PET-OMAD-S (machine-learned potential) run on HgHf2I2Br2 in C2/m finished: formation energy = -0.9 eV/atom
LDA run on Ru2PdPtO8 in Immm finished: formation energy = -1.2 eV/atom
GAM run on Pt3Mo in P63/mmc finished: formation energy = -0.1 eV/atom
LDA run on Al2SSe2 in I41md finished: formation energy = -0.9 eV/atom
PBEsol run on ordered Ga0.625Al0.375As in R3m finished: formation energy = -0.4 eV/atom
MS2 run on AlInZr2C in P4/mmm (remark: doubtful: it includes the strain energy of another functional's geometry) finished: formation energy = -0.4 eV/atom
MACE-MPA-0 (machine-learned potential) run on Sn3PbTe4 in Cmmm finished: formation energy = -0.3 eV/atom
PBEsol run on Au6AgPd in Cmmm finished: formation energy = -0.1 eV/atom
PET-OMat-S (machine-learned potential) run on AgAl5 in P2/m finished: formation energy = 0.0 eV/atom
SCAN+rVV10 run on InLiSi2O6 in C222 (remark: doubtful: it includes the strain energy of another functional's geometry) finished: formation energy = -2.6 eV/atom
PBEsol run on PdTi5 in Cmmm finished: formation energy = -0.2 eV/atom
r2SCAN run on TaTl2RbO4 in Cm finished: formation energy = -2.0 eV/atom